Calculated properties

A film, in (100) orientation, of ReCoB (about 8 Å thick, with Pd for the outermost Co) was studied in PBE, where its WF equals 5.2 eV.

The (010) facet of Nb$_{3}$TiO$_{8}$ (Cmmm) (6.9 Å film) was studied in PW91, where its WF equals 4.1 eV.

Within PBEsol, the (10$\bar{1}$0) facet of ordered Sn$_{0.5}$Ge$_{0.5}$ (P6$_{3}$/mmc) (10.0 Å film) is found to have a WF of 4.1 eV.

Within PBE, the (001) surface of InTe (Fm-3m) (9.4 Å film) is found to have a WF of 4.5 eV.

Pb on the Sb site (site 1 of 2) in a sheet of ScBiSb$_{2}$Te$_{6}$ (1 in 4) was studied in PBEsol (remark: doubtful), where its WF equals 5.0 eV.

Within PBEsol, the (010) surface of PdAuSn8 (C222) (17.3 Å film) is found to have a WF of 4.1 eV.

Within PBEsol, the (110) facet of HfW (Pm$\bar{3}$m) (7.0 Å film) is found to have a WF of 4.7 eV.

A sheet of 2H-NbS2 (P63/mmc) (1 layer) was studied in PBE+SOC, where its WF equals 6.1 eV.

The (100) surface of YRu2Si2 (I4/mmm) (6.2 Å film) was studied in rev-vdW-DF2, where its WF equals 4.6 eV.

The (100) facet of IrSbS (Pmn2$_{1}$) (9.6 Å film) was studied in rev-vdW-DF2, where its WF equals 5.2 eV.

The (001) facet of CrB-type SrSi (8.1 Å film) was studied in PBE, where its WF equals 2.9 eV.

Within PBEsol, the (110) facet of Cu (7.6 Å film) is found to have a WF of 4.6 eV. When the (110) surface of Cu (Fm-3m) is measured, the work function is 4.7 eV (fcc, (110) face).

The (001) facet of rock-salt YSb (Fm$\bar{3}$m) (9.2 Å film) was studied in PBEsol, where its WF equals 4.0 eV.

Within vdW-DF-C09, a sheet of TiOBr (Pmmn) (1 layer) is found to have a WF of 4.7 eV.

Within LDA, the (001) facet of LiAg$_{2}$ (P2/m) (6.7 Å film) is found to have a WF of 4.3 eV.

The (010) surface of CoNiGeSi (Pmc21) (5.8 Å film) was studied in vdW-DF2, where its WF equals 4.2 eV.

The (010) facet of Na$_{2}$CuO$_{2}$ (Immm) (9.1 Å film) was studied in PBEsol, where its WF equals 3.1 eV.

Within PBE, the (010) facet of Ta$_{3}$CN$_{2}$ (Ama2) (13.6 Å film) is found to have a WF of 4.6 eV.

Within PBEsol, the (010) facet of Fe$_{3}$Co (Cmmm) (4.0 Å film) is found to have a WF of 3.9 eV.

A nanosheet of ScAlSTe$_{2}$ was studied in PBEsol, where its WF equals 4.9 eV.

The (110) facet of Ti$_{2}$ZrCN$_{2}$ (I4mm) (8.7 Å film) was studied in r2SCAN, where its WF equals 2.8 eV.

The (010) surface of PtPdTe4 (P21/c) (13.5 Å film) was studied in LDA, where its WF equals 4.8 eV.

A film, in (0001) orientation, of Ag (about 12 Å thick, with In for the outermost Ag) was studied in PBE, where its WF equals 3.8 eV.

Within PBEsol, the (11$\bar{2}$0) facet of NiCo$_{2}$Si$_{6}$ (P$\bar{3}$m1) (5.6 Å film) is found to have a WF of 4.9 eV.

Within PBEsol, the (001) facet of FeB (Pnma) (7.9 Å film) is found to have a WF of 4.8 eV. Experimentally, FeB (Pnma) has a work function of 3.6 eV.

The (010) facet of CuAl$_{3}$ (C2/m) (8.3 Å film) was studied in PW91, where its WF equals 4.1 eV.

The (100) surface of TaNbAsP (Imm2) (5.0 Å film) was studied in revPBE, where its WF equals 4.6 eV.

The (110) surface of NiSi2 (Fm-3m) (5.8 Å film) was studied in PBE, where its WF equals 5.0 eV. When NiSi2 (Fm-3m) is measured, the work function is 5.03 eV.

A nanosheet of GeSb$_{2}$SeTe$_{3}$ (Cm) (2 layers) was studied in LDA (remark: doubtful), where its WF equals 4.6 eV.

Within vdW-DF2, the (100) facet of AgCuIn$_{4}$ (I422) (6.9 Å film) is found to have a WF of 4.0 eV.

The (10$\bar{1}$0) facet of PdNi (P$\bar{3}$m1) (9.2 Å film) was studied in PBEsol, where its WF equals 5.2 eV.

A nanosheet of PdNb$_{2}$Se$_{6}$ was studied in r2SCAN, where its WF equals 5.3 eV.